Crystal  Symmetry  Theory  Remark  Result
HoGa$_{3}$  R-3m  DFT (r2SCAN)  -  reflectance (450 nm) 69 %; reflectance (550 nm) 70 %; reflectance (633 nm) 72 %; reflectance (650 nm) 72 %
Hf$_{5}$N$_{2}$  C2/c  DFT (r2SCAN)  -  volume 16.5 Å³/atom
Cu$_{3}$Al$_{2}$(SeO$_{3}$)$_{6}$  P2$_{1}$/c  DFT (r2SCAN)  -  magnetic moment 0.00 μB/atom
Ni$_{5}$Cu$_{6}$  C2/m  DFT (r2SCAN)  -  elastic constant (C46) -0.1 GPa
Sc$_{2}$Rh$_{4}$Ir$_{2}$B  I4/mmm  DFT (r2SCAN)  metallic, and in good metals electrons carry most of the heat  bulk over shear modulus 2.03; longitudinal sound speed 5.73 km/s; transverse sound speed 3.13 km/s; mean sound speed 3.49 km/s; Debye temperature 429 K; minimum lattice thermal conductivity 1.1 W/(m K)
V$_{3}$Mo$_{2}$Mn  Cmmm  DFT (r2SCAN)  -  formation energy -0.12 eV/atom
Cu5GaSe6  Fmm2  DFT (r2SCAN)  -  states at the Fermi level per eV per atom of its element (Cu 3d) 0.60; states at the Fermi level per eV per atom of its element (Ga 4s) 0.016; states at the Fermi level per eV per atom of its element (Ga 4p) 0.060; states at the Fermi level per eV per atom of its element (Se 4p) 0.82
CaCo$_{2}$In$_{5}$  Immm  DFT (r2SCAN)  -  nearest neighbours (Co–In) 2.51 Å; nearest neighbours (Ca–In) 3.51 Å
Pd$_{4}$Cu$_{5}$Au  P4/mmm  DFT (r2SCAN)  -  absorption of a small sphere in water (400 to 700 nm) 20 μm²/μm³; absorption of a small sphere in water (700 to 1350 nm) 4.6 μm²/μm³
NaLi3Ni4F12  Im-3  r²SCAN+U  -  magnetic moment 0.00 μB/atom
ferroelectric LiTaO3  R3c  r²SCAN shifted to the HSE06 gap  -  onset of direct absorption at 1 per μm 5.47 eV; computed onset above band gap 0.05 eV; onset of direct absorption at 10 per μm 5.77 eV; direct absorption at 589 nm 0.00 per μm; efficiency of an ideal solar cell 0.5 μm thick by direct absorption 0.0 %
Ga2ThBr6  Pnnm  r²SCAN+rVV10  -  quadrupole coupling size (Th) 670 MHz; highest NQR line (Th) 185 MHz
Y$_{5}$NS$_{4}$  I4/mmm  DFT (r2SCAN)  -  formation energy -2.14 eV/atom
Ca$_{6}$Sb$_{2}$ON  Fm-3m  DFT (r2SCAN)  -  wavelength (dip in reflectance) 620 nm; reflectance (dip in reflectance) 13 %
PtAu6Zn  I4/mmm  DFT (r2SCAN)  -  states at the Fermi level 0.32 per eV per atom
Ag$_{2}$PaF$_{8}$  Fmm2  DFT (r2SCAN)  -  net spin moment (with spin-orbit coupling) 0.98 μB per formula unit